Computed values

## B2Zr (#191), Zn in solid solution, element-rich limits at μi = μi(pure element) or where a vacancy formation energy reaches zero, other compounds neglected
RPBE on r²SCAN geometries results
remark: the same calculation in r2SCAN missed its lab check; may not be converged with the cell's size; this route is in doubt
equilibrium activation energy of diffusion by Zr vacancies, from its most stable site (Zr-rich): 12.49 eV
equilibrium activation energy of diffusion by Zr vacancies, from its most stable site (B-rich): 6.51 eV